First-principles data

We ran r²SCAN on Au on Pd's site in amorphous Pd80Si20 (mean over sites) (remark: not checked against measurements; a learned potential made the glass) and found that its substitutional defect formation energy (bulk Au and bulk Pd reservoirs) is 0.42 eV.
We ran BEEF-vdW on rescaled rev-vdW-DF2 geometries on Nb in place of one Si atom 4.6 Å below the Si/Ti-terminated C54-TiSi2(131) surface (axes a < b < c) (remark: the same calculation in rev-vdW-DF2 missed its lab check on pure metals) and found that its formation energy of substitutional Nb on the Si site (referenced to the elemental solids) is 1.48 eV.
When Ni-terminated δ-Ni2Si(100) with H substituted for one Ni atom 4.4 Å below the surface (b < a < c convention, H at the vacancy's side, vacancy formation taken into account) is calculated with BEEF-vdW on rescaled rev-vdW-DF2 geometries (remark: the same calculation in rev-vdW-DF2 missed its lab check on pure metals; the clean slab may be magnetic), the replacement energy of Ni by H, with ½ H2(g) as the H source and ferromagnetic solid Ni as the Ni reservoir is 2.04 eV.
When Si/Ti-terminated Ti5Si3(0001) with one Si atom 5.1 Å below the surface replaced by Ru is calculated with rev-vdW-DF2 (remark: this method missed its lab check on pure metals; run without spin, though it may be magnetic), the formation energy of substitutional Ru on the Si site (referenced to the elemental solids) is 1.67 eV.
When a stepped Ir(211) slab with one Rh-for-Ir substitution in its topmost atomic plane is calculated with RPBE on rescaled rev-vdW-DF2 geometries (remark: the same calculation in rev-vdW-DF2 missed its lab check on pure metals), the formation energy of substitutional Rh on the Ir site (referenced to the elemental solids) is -0.35 eV and the impurity segregation energy, E(this site) − E(same site type 4.6 Å deep) is -0.28 eV.
When Br substituting for one N atom 0.8 Å below the N-terminated (10-11) surface of TaN in the ε phase (structural relaxation displaces bromine from the site) is calculated with rev-vdW-DF2 (remark: this method missed its lab check on pure metals; metastable, as the impurity lies lower away from the site), the substitution energy of Br for N, Br from gaseous HBr minus ½ H2, N returned to gaseous NH3 minus 3/2 H2 is -0.24 eV and the impurity segregation energy, E(this site) − E(same site type 4.8 Å deep) is -7.80 eV.
We ran RPBE on rescaled rev-vdW-DF2 geometries on a single Nb impurity on a subsurface Ni site 3.4 Å deep in ferromagnetic Ni(100) (remark: the same calculation in rev-vdW-DF2 missed its lab check on pure metals) and found that its ΔE for host + Nb(s) → host with Nb replacing one Ni + Ni(s, ferromagnetic) is -0.68 eV and its impurity segregation energy, E(this site) − E(same site type 5.2 Å deep) is 0.02 eV.
We ran rev-vdW-DF2 on Sc_Co in CoAl(110) (Al/Co-terminated, site depth 2.1 Å) (remark: this method missed its lab check on pure metals; run without spin, though it may be magnetic) and found that its ΔE for host + Sc(s) → host with Sc replacing one Co + Co(s, ferromagnetic) is 0.84 eV and its impurity segregation energy, E(this site) − E(same site type 4.1 Å deep) is -1.25 eV.
When substitutional Ir at a top-layer Si site of the Si-terminated NbSi2(10-12) surface (structural relaxation displaces iridium from the site) is calculated with RPBE on rescaled rev-vdW-DF2 geometries (remark: the same calculation in rev-vdW-DF2 missed its lab check on pure metals), the formation energy of substitutional Ir on the Si site (referenced to the elemental solids) is 1.21 eV and the impurity segregation energy, E(this site) − E(same site type 4.1 Å deep) is -0.16 eV.
We ran PBEsol on r2SCAN geometries on Pd-site Sb in amorphous Pd80Si20 (mean across local environments, one per site) (remark: not checked against measurements; a learned potential made the glass) and found that its substitutional defect formation energy (bulk Sb and bulk Pd reservoirs) is 0.22 eV.
We ran PBEsol on r2SCAN geometries on Pd on Ru's site in amorphous Ru50Ti50 (mean over sites) (remark: not checked against measurements; a learned potential made the glass) and found that its substitutional defect formation energy (bulk Pd and bulk Ru reservoirs) is -0.25 eV.
When Ir in place of one Ru atom 3.9 Å below the stepped Ru(10-15) surface is calculated with rev-vdW-DF2 (remark: this method missed its lab check on pure metals), the formation energy of substitutional Ir on the Ru site (referenced to the elemental solids) is -0.21 eV.
We ran PBEsol on r2SCAN geometries on Ni-site Zn in amorphous Ni55W45 (mean across local environments, one per site) (remark: not checked against measurements; a learned potential made the glass) and found that its substitutional defect formation energy (bulk Zn and bulk Ni reservoirs) is 0.33 eV.
We ran rev-vdW-DF2 on a single H dopant replacing a host atom 1.4 Å under the Mo(100) surface (vacancy formation included, H at the side of the vacancy) (remark: this method missed its lab check on pure metals; metastable, as a structure with a displaced host atom lies over 1 eV lower) and found that its substitution energy of H for Mo, H from gaseous ½ H2, Mo returned to solid Mo is 1.32 eV and its impurity segregation energy, E(this site) − E(same site type 4.6 Å deep) is -1.59 eV.
When Br_Ru in RuAl(110) (Al/Ru-terminated, site depth 4.2 Å) is calculated with rev-vdW-DF2 (remark: this method missed its lab check on pure metals), the E_sub (Br from HBr(g) − ½H2(g), Ru to Ru(s)) is 3.36 eV.
We ran r2SCAN+rVV10 on rescaled rev-vdW-DF2 geometries on Co/Si-terminated CoSi(100) with one Co atom 3.0 Å below the surface replaced by Pd (remark: the same calculation in rev-vdW-DF2 missed its lab check on pure metals; the slab may have a lower magnetic state; the clean slab may be magnetic) and found that its ΔE for host + Pd(s) → host with Pd replacing one Co + Co(s, ferromagnetic) is 0.55 eV.
When Nb in place of one Al atom 2.3 Å below the Al-terminated θ-CuAl2(001) surface is calculated with r2SCAN+rVV10 on rescaled rev-vdW-DF2 geometries (remark: the same calculation in rev-vdW-DF2 missed its lab check on pure metals), the formation energy of substitutional Nb on the Al site (referenced to the elemental solids) is 0.29 eV and the impurity segregation energy, E(this site) − E(same site type 4.7 Å deep) is 0.18 eV.
When Ta-site Pd in amorphous TaC (mean across local environments, one per site) is calculated with PBEsol on r2SCAN geometries (remark: not checked against measurements; a learned potential made the glass), the substitutional defect formation energy (bulk Pd and bulk Ta reservoirs) is 2.18 eV.
We ran BEEF-vdW on rescaled rev-vdW-DF2 geometries on Sc substituting for one Rh atom 4.5 Å beneath the stepped Rh(211) surface (remark: the same calculation in rev-vdW-DF2 missed its lab check on pure metals) and found that its formation energy of substitutional Sc on the Rh site (referenced to the elemental solids) is -1.97 eV.
We ran rev-vdW-DF2 on Pd in place of one Si atom 4.2 Å below the Ru/Si-terminated CsCl-type RuSi(110) surface (remark: this method missed its lab check on pure metals) and found that its formation energy of substitutional Pd on the Si site (referenced to the elemental solids) is 2.25 eV.
When Pd_Si in the topmost plane of tetragonal WSi2(112) (Si termination) is calculated with BEEF-vdW on rescaled rev-vdW-DF2 geometries (remark: the same calculation in rev-vdW-DF2 missed its lab check on pure metals; metastable, as the impurity lies lower away from the site), the formation energy of substitutional Pd on the Si site (referenced to the elemental solids) is 0.02 eV and the impurity segregation energy, E(this site) − E(same site type 4.4 Å deep) is -2.09 eV.
When Sn in place of one Si atom 0.4 Å below the Sc-terminated ScSi(010) surface (axes c < a < b) is calculated with RPBE on rescaled rev-vdW-DF2 geometries (remark: the same calculation in rev-vdW-DF2 missed its lab check on pure metals), the substitution energy referenced to solid α-Sn and solid Si is 0.48 eV.
We ran RPBE on rescaled rev-vdW-DF2 geometries on Pd in place of one Al atom 1.1 Å below the Al-terminated Al3Ta(110) surface (remark: the same calculation in rev-vdW-DF2 missed its lab check on pure metals) and found that its formation energy of substitutional Pd on the Al site (referenced to the elemental solids) is -0.17 eV and its impurity segregation energy, E(this site) − E(same site type 4.0 Å deep) is -0.51 eV.
When I_Ni in NiAl(100) (Al-terminated, site depth 4.3 Å) is calculated with r2SCAN+rVV10 on rescaled rev-vdW-DF2 geometries (remark: the same calculation in rev-vdW-DF2 missed its lab check on pure metals; the clean slab may be magnetic), the E_sub (I from HI(g) − ½ H2(g), Ni to FM bulk Ni) is 6.54 eV.